Task: estimate the rev-vdW-DF2 result for incoming O atom adsorbed on Ru(10$\bar{1}$5) with 5.9 O per nm² already on the surface (supercell area of 1.69 nm²) (remark: the search may have missed a lower arrangement of the layer).
Answer: shortest interfacial O–Ru bond, adsorbate O to surface Ru 1.99 angstrom